According to PBEsol, AgAu4Pd (space group P-6m2) (pressure: 3 GPa) has an a-axis length of 4.587 Å, a c lattice constant of 5.494 Å, a mass per unit volume of 16.62 g cm⁻³, an average nearest-neighbor distance ⟨d_NN⟩ of 2.677 Å, a shortest Pd–neighbor distance in the first coordination shell of 2.648 Å and a longest center-to-vertex distance in the Pd coordination polyhedron of 2.980 Å.
According to LDA, Fe2OSe (space group I-4m2) (remark: not the ground state; doubtful) has a magnetization M of 1.39 μ_B/atom.
At the PBEsol level, Pt3Ni3Sn2 (space group P-4m2) shows an atomic volume of 14.4 Å³ per atom.
At the PBE level, ZnCu3S4 (space group P4mm) (at the lattice parameters of CdCu3S4) shows a N(E) within ~0.2 eV of E_F of 0.368 states/eV per atom.
At the HSEsol level, Pr3InO (space group Pm-3m) shows a maximum site-projected spin moment of 1.989 μB.
According to SevenNet-l3i5 (machine-learned potential), MoFeB2 (space group Pmc21) (under biaxial strain of +1% in the (100) plane) has an atomic volume of 9.5 Å³ per atom.
According to PET-OMat-S (machine-learned potential), MnFe3B4 (space group Pm) (under biaxial strain of +2% in the (001) plane) has a total energy per atom referenced to zero strain of 8.806 meV per atom and an average of the two in-plane principal stresses (tension taken as positive) of 8.645 GPa.
At the PBE level, CdZnSn2O6 (space group R3) (+3.6% shear strain between [0001] and [11-20]) shows a CBM effective mass of 0.16 m₀.
At the PBE level, Ni5In4Sn3 (space group I4mm) shows an atomic volume of 18.3 Å³ per atom.
According to PBEsol, CdInGaO4 (space group R3m) has a calculated min. direct gap of 0.669 eV.
At the PBE+SOC level, MoAl2 (space group I4/mmm) shows a calculated energy gap of 0.00 eV. Experimentally, MoAl2 (phase not stated) has a band gap of 0 eV (metallic, no gap).
According to SCAN, Ge5C (space group P3m1) has an atomic volume of 19.4 Å³ per atom.
According to PBE, Y3Co7B2 (space group P63/mmc) has an enthalpy of formation of -0.34 eV/atom.
At the PET-OMAD-S (machine-learned potential) level, CsGaO2 (space group Fd-3m) (pressure: 5 GPa) shows an atomic volume of 17.6 Å³ per atom.
According to PBEsol+D4, sodium arsenide (space group P63/mmc) has a lowest zone-center optical phonon frequency (negative if imaginary) of 60.66 cm⁻¹.
At the HSE06+D3(BJ) level, silica (space group P6422) shows a calculated energy gap of 7.50 eV. Measurements on SiO2 (phase not stated) find a band gap of 9.0 eV (300 K).